* gas-phase reaction Si(CF3)(NMe2)3 → Si(CF3)(NMe2)2 + NMe2: PBE0-D3(BJ) (remark: not checked against measurements) bond dissociation enthalpy at 298 K 389.1 kJ/mol, molar reaction entropy Δ_rS_m at 298 K and 1 bar 196 J/(mol K)
* polar o-HfO2 with 75% of the cations replaced by Zr, mechanically free, single Zr24Hf8O64 SQS, monodomain, long axis as 1, polarization as 3, sign of P taken from the fluorite reference: GGA-PBEsol (remark: not checked against measurements) second-order elastic constant C44 84 GPa, second-order elastic constant C55 87 GPa, second-order elastic constant C66 125 GPa
* gas-phase reaction Al(NEt2)3 + H2O → Al(NEt2)2(OH) + HNEt2: ωB97M-V//PBE0-D3(BJ) (remark: not checked against measurements) enthalpy of reaction at 298 K -50.2 kJ/mol, G(products) − G(reactants) at 298 K and 1 bar -64 kJ/mol, G(products) − G(reactants) at 500 K and 1 bar -75 kJ/mol, G(products) − G(reactants) at 700 K and 1 bar -86 kJ/mol
* monoclinic Ga2O3, substitutional N impurity at the O site (NO), charge 0, spin 1/2, on the O site with 3 Ga at a mean 1.87 Å, about Cs symmetry, nucleus: Ga with 4 O at 1.83 to 1.86 Å, 3.39 Å from the atom with the most spin, mean of 2 alike: DD-PBE0 on HSE06 geometries (remark: the isotropic part lacks core polarization) Fermi contact term for ⁶⁹Ga -6.12 MHz, dipolar hyperfine coupling T(⁶⁹Ga) (A∥ = A_iso + 2T) 0.39 MHz
* bare Ru(0001), C atom (bonded to 3 H and N; one of 8 alike) of intact adsorbed Mo(NMe2)4, coverage 0.99 per nm²: r²SCAN ΔSCF on r²SCAN+rVV10 geometries (remark: not checked against measurements) core-level C 1s binding-energy shift (relative to C bonded to 3 H and N in gaseous Mo(NMe2)4, after adding the adsorbate-free surface's work function) 0.01 eV, initial-state part of the C 1s shift (relative to C bonded to 3 H and N in gaseous Mo(NMe2)4, after adding the adsorbate-free surface's work function) 2.20 eV, final-state (screening) part of the C 1s shift (relative to C bonded to 3 H and N in gaseous Mo(NMe2)4, after adding the adsorbate-free surface's work function) -2.19 eV
* vacant O site near the boundary between non-crystalline SiO2 and non-crystalline InGaZnO4, 3.1 Å into the amorphous InGaZnO4 from interface 2, total charge 0, reaction: the O vacancy + H2 → 2 H on its cations: r²SCAN (remark: one path at one site in one model; an end point may not be fully relaxed; more than one step, with one saddle converged; the path dips below its start; the path dips below its end; the reactants have a lower arrangement; only H's modes are counted; not checked against measurements) change in forward barrier height due to zero-point energy, for hydrogen -0.018 eV, ZPE correction to the forward barrier (D) -0.013 eV, zero-point shift of the backward barrier, protium 0.022 eV, ZPE correction to the reverse activation energy (D) 0.016 eV, zero-point energy correction to the reaction energy, with hydrogen -0.040 eV, ZPE correction to the reaction energy (D) -0.029 eV
* amorphous-phase In2O3, O atom (bonded to 4 In at 2.11 to 2.23 Å), defect-free, melt-quenched sample 4: LAK on r²SCAN geometries (remark: such values missed their lab check; a learned potential made the glass) ¹⁷O NMR quadrupolar coupling parameter C_Q 1.63 MHz
* perovskite SrTiO3 with 1 Ce for Ti in 4 formula units, stress-free, space group P1, pseudocubic axes a ≤ b ≤ c, single domain at 0 K and fixed strain: GGA-PBEsol (remark: the same calculation in r2SCAN+rVV10 missed its lab check; the cell is polar, so this may be a frozen ferroelectric's response; omits the quantum motion that keeps real SrTiO3 non-polar) smallest eigenvalue of the static dielectric tensor 30.1, second-largest eigenvalue of the total (electronic + ionic) dielectric tensor 47.3, largest principal zero-frequency dielectric constant 53.3
* H atom in an interstitial position near the boundary between monoclinic ZrO2(001) and amorphous SiO2, 0.9 Å deep in the amorphous SiO2 measured from interface #1, number of bonds: 1 to O for charge +1 e, 1 to Si for charge -1 e: r²SCAN (remark: one site in one model; one charge is only metastable; the H stays a proton, with its electrons on the stack's own atoms; its depth differs with its charge; the same calculation in HSE06 missed its lab check) CTL (+1/0) relative to the m-ZrO2 VBM 4.61 eV
* CH3C-covered Co/Si-terminated CoSi2(110), slab cell with a surface area of 1.21 nm²: rev-vdW-DF2 (remark: not checked against measurements; the surface itself rearranges; a forced packing, past saturation) mean formation energy per adsorbate at 10.7 per nm², against CH4(g) and H2(g) 2.58 eV
* isolated Ru adatom on W(110): r²SCAN+rVV10 d_min(adatom–W) at the saddle point of the lowest-energy hopping path 2.34 Å, height above the topmost atom of the clean surface at the saddle point of the lowest-barrier hop 1.85 Å, q_Bader at the saddle point of the easiest hop -0.55 e, absolute Hirshfeld spin moment of the adatom at the saddle point of the easiest hop 0.00 μ_B
* monoclinic GaInO4Zn (space group P2/m), Li-vacancy pair (LiZn–VIn), cation-ordered model, 6-fold O-coordinated In site, mean neighbour distance 2.19 Å, spin moment 2 μB at charge 0 and 1 μB at charge -1: HSE06 + one-dimensional multiphonon theory (remark: the same atoms are lower as another defect; such values missed their lab check badly, and real capture can be far faster) electron capture cross section by direct multiphonon emission at room temperature for the defect in charge state 0 3e-17 cm², electron capture cross section by direct multiphonon emission at 150 K for the defect in charge state 0 9.7e-18 cm², electron capture cross section by direct multiphonon emission at 450 K for the defect in charge state 0 6e-17 cm², electron capture coefficient C_n at room temperature by direct multiphonon capture, initial charge state 0 6.9e-10 cm³/s, thermal activation energy of σ_n near 300 K, electron capture at q = 0 0.05 eV